Simulation summary

Calculations on the band of the C-C stretch of CH bonded to two C and Ru (mixed with the skeletal bend at Ru bonded to five C and two O; the lower in wavenumber of 2 such; one mode per cell) at the reacting site after the step O-H* + RuCp2 → O-Ru(C5H5)* + CpH on low-cristobalite SiO<sub>2</sub>(101) (single-silanol coverage: 4.9 nm⁻²) (slab model with a cell area of 1.6 nm²) with r2SCAN+rVV10 (remark: the product may have lower forms) yield a mean bond distance of the stretching bonds of 1.435 Å, a Cartesian force constant of the bonded pair projected onto the bond axis of 27.6 eV/Å² and an assigned motion's contribution to the vibrational band of 63 %. Calculations on the band of the Si-H stretch of SiH bonded to three Si (2 modes per cell) at the reacting site before the step SiH2Cl2(g) → SiH2Cl* + Cl* (at two bonded surface atoms (bare Ge and bare Ge)) on otherwise hydrogen-terminated Si(110) surface (slab model with a cell area of 1.3 nm²) with DFT (PBEsol) yield a mean bond distance of the stretching bonds of 1.510 Å.